First-principles data

Within r²SCAN, Ag on Ge's site at the 30° Shockley partial in Ge [Fd-3m] (Burgers vector 1/6⟨112⟩, line along ⟨110⟩, glide plane (111), core structure: glide set, with its core atoms paired along the line, one defect per 16.1 Å of line) (remark: not checked against measurements) is found to have a transition level above the bulk valence band (+1/0, in the bulk) of 0.04 eV and a transition level above the bulk valence band (0/-1, in the bulk) of 0.13 eV.
the gas-phase reaction Hf(CH3)2Cp2 + cyclo[OSiH2OSiH2OSiH2OSiH2] → Hf(OSiH2OSiH2OSiH2OSiH2(cyclo[CHCHCHCHCH]))(CH3)2Cp (second reactant: a molecular model of a siloxane ring of four Si; surface modeled: silica) was studied in transition-state theory with Eckart tunneling on r2SCAN-D4//ωB97X-D3(BJ) (remark: not checked against measurements; another of the model's groups binds in the highest saddle, which may lie too low), where its log10 of the rate constant in cm³ molecule⁻¹ s⁻¹ (100 °C, high-pressure limit) equals -38.5, its log10 of the rate constant in cm³ molecule⁻¹ s⁻¹ (200 °C, high-pressure limit) equals -33.9, its log10 of the rate constant in cm³ molecule⁻¹ s⁻¹ (300 °C, high-pressure limit) equals -30.9 and its log10 of the rate constant in cm³ molecule⁻¹ s⁻¹ (400 °C, high-pressure limit) equals -28.8.
Within r2SCAN+rVV10, the etch step (*Si)SiF3 → *SiF + SiF2(g) (SiF2 leaving; once the site has reacted with 2 HF) on H-Si(110) surface with each top Si atom singly terminated (in-plane cell area of 1.25 nm²) (remark: this method missed its lab check on barriers; a lower path may exist) is found to have an activation barrier of 1.85 eV.
Mo on Ta's site in TaN [P-62m] (the lowest of the inequivalent sites, rich limits set by the pure elements or spontaneous vacancies, ignoring other compounds) was studied in RPBE on r2SCAN geometries (remark: not checked against measurements; may not be converged with the cell's size), where its solution energy (Ta-rich, Mo from bulk Mo) equals 1.61 eV and its solution energy (N-rich, Mo from bulk Mo) equals -0.35 eV.
Within r²SCAN, an In atom (neighbours O at 2.10, 2.11 and 2.19 Å; H at 1.87 and 1.91 Å; nearest metal In at 3.16 Å; 1.87 Å from the defect) at an O vacancy holding two H (charge 0; as two H on metals; the missing O was bonded to 4 In; nearest metals In at 2.1 Å, In at 2.2 Å, In at 2.4 Å, In at 2.9 Å and In at 3.9 Å) in amorphous-phase In2O3 (remark: such values missed their lab check, which had only other elements; a learned potential made the glass) is found to have a quadrupole coupling C_Q of ¹¹⁵In of 210 MHz and a field-gradient asymmetry η of 0.22.
Within r²SCAN, zinc blende ZnO with Li on 4.17% of the cation sites and B on 4.17% of the cation sites (stress-free, one quasi-random Zn44Li2B2O48 cell) (remark: not checked against measurements) is found to have a lattice constant a of 4.500 Å.
the surface reaction MoF6* + SiH3* ⟶ MoF5* + SiH3F* on the Si-terminated Mo5Si3(110) slab was studied in rev-vdW-DF2 (remark: this method puts whole depositions too far uphill), where its reaction energy (each species adsorbed separately) equals -1.29 eV.
Scandium replacing yttrium (ScY) in cubic yttrium sesquioxide (charge +1, spin 1/2, on the Y site with 6 O at a mean 2.28 Å, about C1 symmetry, nucleus: O with 1 Sc at 2.29 Å and 3 Y at 2.34 to 2.64 Å, with the most spin) was studied in PBEsol on HSE06 geometries, where its isotropic ¹⁷O hyperfine coupling a equals -17.2 MHz, its axial ¹⁷O hyperfine coupling b (A∥ = a + 2b) equals -67.5 MHz, its quadrupole coupling eQVzz/h of ¹⁷O equals -8.10 MHz and its net spin on the atom (in its Voronoi cell) equals 0.472 electrons.
An O atom (bonded to C, and to Co of the surface; one of 3 alike) of intact adsorbed W(CO)6 on Co(0001) (clean surface) (adsorbate coverage of 1.19 per nm²) was studied in PBEsol ΔSCF on r2SCAN+rVV10 geometries (remark: its lab check passed, but had no case like this; at best metastable, as a reacted form is lower), where its core-level O 1s binding energy (from the Fermi level, calibrated to one measured line) equals 531.39 eV.
Within RPBE, Sb diffusion in bulk hcp Ru (remark: the same calculation in r2SCAN missed its lab check) is found to have an activation energy including any defect formation of 4.40 eV.
Within PBEsol ΔSCF on r2SCAN+rVV10 geometries, a C atom (bonded to 3 H and Al, and to Rh of the surface) of intact adsorbed AlMe2(OiPr) on bare Rh(111) (coverage 1.01 per nm²) (remark: not checked against measurements; partly dissociated, with a bond stretched by over 18%; at best metastable, as a reacted form is lower) is found to have a core-level C 1s binding-energy shift (relative to C bonded to 3 H and Al in gaseous AlMe2(OiPr), 1.95 Å from its heavy neighbour, after adding the adsorbate-free surface's work function) of -0.76 eV.
Within ωB97X-D3(BJ), the gas-phase protonolysis Mo(N(CH3)2)4 + HCOOH → Mo(N(CH3)2)3(HCOO) + HN(CH3)2 is found to have a Mo-N distance (reacting bond in the first reactant) of 1.93 Å, a Mo-N Mayer bond order (reacting bond in the first reactant) of 0.96, a Hirshfeld charge on the Mo in the first reactant of 0.64 e, a H-O distance (reacting bond in the second reactant) of 0.97 Å and a H-O Mayer bond order (reacting bond in the second reactant) of 0.95.
Within PBEsol on HSE06 geometries, tellurium replacing oxygen (TeO) in baddeleyite-type hafnium(IV) oxide (charge +1, spin 1/2, on the O site with 3 Hf at a mean 2.08 Å, about C1 symmetry, nucleus: Hf with 6 O at 2.02 to 2.29 Å and 1 Te at 2.68 Å, 2.68 Å from the atom with the most spin) (remark: this charge is never the stable one; the isotropic part lacks core polarization) is found to have an isotropic ¹⁷⁷Hf hyperfine coupling a of 85.0 MHz and an axial ¹⁷⁷Hf hyperfine coupling b (A∥ = a + 2b) of 11.4 MHz.
A surface Si atom (bonded to 3 N, and to N of the adsorbate; 0.2 Å below the adsorbate-free surface's top heavy atom; Si-N 1.73 to 1.76 Å, Si-adsorbate N 1.81 Å) beside intact adsorbed SiH2(NEt2)2 on clean (0001) surface of β-Si3N4 (adsorbate coverage of 0.67 per nm²) was studied in HSE06 ΔSCF on r2SCAN+rVV10 geometries (remark: its lab check passed, but had no case like this; the surface is metastable, as it has a lower form; partly dissociated, with a bond stretched by over 18%; at best metastable, as a reacted form is lower), where its core-level Si 2p3/2 binding energy (from the vacuum level of the adsorbate-free surface, calibrated to one measured line) equals 107.69 eV and its core-level Si 2p3/2 binding-energy shift (relative to the substrate's own line) equals 0.88 eV.
the gas-phase dissociation SbMe2(OiPr) → SbMe2 + OiPr was studied in PBE0-D3(BJ)//ωB97X-D3(BJ) (remark: not checked against measurements), where its bond dissociation energy at 0 K equals 2.87 eV.
A carbon–lithium defect pair (CO–LiGa) in β-gallium sesquioxide [No. 12] (charge +1, spin 1/2, on the Ga site with 6 O at a mean 2.00 Å and the O site with 4 Ga at a mean 2.01 Å, about Cs symmetry, nucleus: Li with 3 O at 1.78 to 1.92 Å and 1 C at 2.11 Å, part of the defect, 2.11 Å from the atom with the most spin) was studied in PBEsol on HSE06 geometries (remark: this charge is never the stable one), where its isotropic ⁷Li hyperfine coupling a equals 18.5 MHz, its axial ⁷Li hyperfine coupling b (A∥ = a + 2b) equals 3.77 MHz, its quadrupole coupling eQVzz/h of ⁷Li equals -0.26 MHz and its net spin on the atom (in its Voronoi cell) equals 0.050 electrons.
A C atom (in CH3; bonded to 3 H, and to Ti of the surface) of the adsorbed product of the step GaMe3 → GaMe2* + Me* on pristine TiN(100) (adsorbate coverage of 0.86 per nm²) was studied in PBEsol ΔSCF on r2SCAN+rVV10 geometries (remark: not checked against measurements; the program warned about the relaxation's electronic state; the product may have lower forms), where its core-level C 1s binding-energy shift (relative to C bonded to 3 H and Ga in gaseous GaMe3, after adding the adsorbate-free surface's work function) equals -3.70 eV.
Within DD-r2SCAN, arsenic replacing oxygen (AsO) in monoclinic zirconium(IV) oxide (O site with 4 Zr ligands, mean bond length 2.21 Å, net spin moment 0 μB when the charge is +5 and 1 μB when it is +4, metastable geometry at charge +5) (remark: it has rearranged away from the named sites; one charge is never the lowest (negative U); an unsure charge correction) is found to have a mass-weighted displacement ΔQ between the charge states (+5/+4) of 7.30 amu^½ Å and a largest displacement of an atom between the charge states (+5/+4) of 0.60 Å.
Within r²SCAN, a Ga atom (bonded to 4 O; 2.45 Å from the defect) at an O vacancy holding one H (charge -1; as H on metal; the missing O was bonded to 2 In and 1 Ga; nearest metals In at 1.9 Å, Ga at 1.9 Å, In at 2.4 Å, Zn at 2.6 Å and Zn at 3.3 Å) in amorphous In-Ga-Zn oxide (In:Ga:Zn = 2:1:3) (remark: such values missed their lab check; a learned potential made the glass; it may ionize in a larger cell; metals trap two of the electrons, and in HSE06 such forms are almost never as stable as charge +1) is found to have a quadrupole coupling C_Q of ⁷¹Ga of 14.3 MHz and a field-gradient asymmetry η of 0.30.
Within ωB97M-V//r2SCAN+rVV10, the ligand transfer F* + Al(C2H5)3 → C2H5* + AlF(C2H5)2, which hands C2H5 to a top Si atom (originally bonded to 3 O and 1 F) on a-SiO2 with an areal fluorine density of 4.1×10¹⁴ cm⁻² (cell area 1.45 nm²) (remark: not checked against measurements; one patch of a glass that a learned potential made; the surface is metastable, as it has a lower form) is found to have an adsorption energy before reaction (negative if bound) of -0.78 eV, a reaction energy (from the separated reactants to the separated products) of -0.82 eV, a reaction energy (from the separated reactants to the adsorbed products, before desorption) of -1.24 eV and a desorption energy of the gaseous product of 0.43 eV.
An ordered monolayer of the aminosilane C11H19NSi (O-H* + R-SiMe2(NMe2) → O-SiMe2R* + HNMe2, R = benzyl) on OH-saturated 4H-SiC(0001), each outermost Si carrying one OH (2.44 molecules/nm², 1 per cell) was studied in rev-vdW-DF2 (remark: on the hexagonally stacked one of this polytype's two terraces), where its mean number of bonds to the surface equals 1 per molecule and its bond length from the molecule's Si to the surface's O equals 1.68 Å.
Within optB88-vdW//rev-vdW-DF2, the reaction SiHCl3* → SiHCl2* + Cl* on Ni/Si-terminated NiSi(111) precovered with 1.3 iPr-amd per nm² (1.54 nm² cell, iPr-amd: N,N'-diisopropylacetamidinate) (remark: the same calculation in rev-vdW-DF2 missed its lab check on clean surfaces' barriers; a lower path, on which other bonds change too, may exist; the clean surface was searched harder than the layer; the clean surface's cell may differ in width) is found to have an energy of the transition state less that on the clean surface, both relative to the gas of 0.30 eV.
Al on Si's site next to F on O's site in ZrSiO4 [I41/amd] (charge -1, spin 1/2, about Cs symmetry, nucleus: Zr with 7 O at 2.16 to 2.34 Å and 1 F at 2.25 Å, with the most spin) was studied in r2SCAN on HSE06 geometries (remark: hardly checked against measurements for such a metal; the orbital term is left out, and may be large; the isotropic part lacks core polarization; in a test radical the isotropic part was over 25% off the all-electron value), where its axial ⁹¹Zr hyperfine coupling b (A∥ = a + 2b) equals 22.4 MHz.
Within PBEsol on HSE06 geometries, N on O's site next to a vacancy of Al in θ-Al2O3 [C2/m] (charge 0, spin 1, on the Al site with 4 O at a mean 1.77 Å and the O site with 3 Al at a mean 1.83 Å, about Cs symmetry, nucleus: Al with 6 O at 1.89 to 1.98 Å, part of the defect, 3.75 Å from the atom with the most spin) is found to have a quadrupole coupling eQVzz/h of ²⁷Al of 6.85 MHz and a net spin on the atom (in its Voronoi cell) of 0.000 electrons.
Within GGA-PBEsol, the C_Al-derived rearranged defect in MoAl5 [No. 167] (starting from the Al 12c Wyckoff position) (remark: not checked against measurements; a host atom left its site as it relaxed) is found to have a formation energy relative to that of C's most stable site (extreme Al-rich limit, where a native defect costs no energy) of 1.33 eV, a formation energy relative to that of C's most stable site (extreme Mo-rich limit, where a native defect costs no energy) of 0.62 eV and a formation energy relative to that of C's most stable site (chemical potentials midway between their two extremes) of 0.88 eV.
Within LC-ωPBE-D3(BJ)/SMD//B3LYP-D4 with no outer waters and a literature proton hydration energy, the dissociation of [Sr(C6H5O7)(H2O)5]⁻ into [Sr(C6H5O7)(OH)(H2O)4]²⁻ and H⁺ in water (ligand, in any protonation state: citrate) (remark: the same calculation in ωB97M-V/SMD missed its lab check; the method's mean absolute error on like measurements is 4.1 log units) is found to have a pKa at 25 °C of 20.7.
Within G0W0@ωB97X-D3(BJ)//ωB97X-D3(BJ), gaseous SiMe(OH)2 (name: dihydroxo(methyl)silicon) (remark: not checked against measurements) is found to have a binding energy of occupied level 13 (counted from the highest, with levels of like energy grouped) of 15.0 eV, a binding energy of occupied level 14 (counted from the highest, with levels of like energy grouped) of 17.7 eV, a binding energy of occupied level 15 (counted from the highest, with levels of like energy grouped) of 18.9 eV, a binding energy of occupied level 16 (counted from the highest, with levels of like energy grouped) of 22.8 eV, a binding energy of occupied level 17 (counted from the highest, with levels of like energy grouped) of 31.3 eV and a binding energy of occupied level 18 (counted from the highest, with levels of like energy grouped) of 31.8 eV.
An ordered monolayer of the carboxylic acid C12H22O2 (R-COOH → RCOO* + H*, R = undec-10-enyl, H* on a surface anion) on clean GaN(10-10) (4.06 molecules/nm², 2 per cell) was studied in r2SCAN+rVV10 on rev-vdW-DF2 geometries (remark: this kind of calculation missed its lab check; such changes were mostly too negative), where its change in work function on coating (the step in the vacuum level, with no band bending) equals -0.66 eV.
Within r²SCAN, an In atom (bonded to 6 O; 3.34 Å from the defect) at an O vacancy holding two H (charge +2; as one H on metal and a hydroxyl; the missing O was bonded to 1 In and 2 Ga; nearest metals Ga at 1.8 Å, Ga at 2.0 Å, In at 2.6 Å, In at 3.3 Å and In at 3.3 Å) in amorphous indium gallium oxide with an atomic In:Ga ratio of 2:1 (remark: not checked against measurements; a learned potential made the glass; includes a lasting rearrangement of the glass; without the cell's charged background, about 0.2 eV higher per unit of positive charge; with the core hole its sign may differ) is found to have an initial-state In 1s binding-energy shift (relative to its element's mean in the defect-free film) of 0.29 eV and an initial-state In 1s binding-energy shift (relative to the same atom without the defect) of 0.12 eV.
Within r²SCAN, an In atom (with a share of the trapped electrons; neighbours O at 2.16, 2.23, 2.25, 2.41 and 2.43 Å; nearest metal Zn at 2.91 Å; 1.75 Å from the defect) at an O vacancy holding one H (charge -1; as H on metal; the missing O was bonded to 3 In; nearest metals In at 1.7 Å, In at 1.7 Å, In at 2.2 Å, Zn at 3.1 Å and Zn at 3.3 Å) in low-density amorphous InGaZnO4 (4.75 g/cm³) (remark: not checked against measurements; a learned potential made the glass; it may ionize in a larger cell; metals trap two of the electrons, and in HSE06 such forms are almost never as stable as charge +1; without the cell's charged background, about 0.2 eV higher per unit of positive charge; with the core hole its sign may differ) is found to have an initial-state In 1s binding-energy shift (relative to its element's mean in the defect-free film) of 0.08 eV and an initial-state In 1s binding-energy shift (relative to the same atom without the defect) of 0.19 eV.
outward migration of N at the FM Ni(111) surface (adsorbed nitrogen at 4.2 atoms per nm² (2 per cell), only the most loosely bound atom below the surface, moving from its most favorable site between 2.15 and 4.3 Å deep to the most favorable one at most 2.15 Å deep) was studied in rev-vdW-DF2 (remark: not checked against measurements), where its overall barrier (without zero-point energy) equals 1.70 eV, its zero-point correction to the barrier equals -0.01 eV and its rate prefactor (300 °C) equals 7.2e+12 s⁻¹.
Within r2SCAN+rVV10 with HSE06 band edges, hydrogen replacing sulfur (HS) in stibnite diantimony trisulfide [No. 62] (4c site, 3-fold coordinated by antimony, average site–Sb distance 2.75 Å) (remark: such peaks were too low in GaN; this method missed its lab check on levels) is found to have an emission peak if radiative (hole capture at charge -1) of 0.49 eV.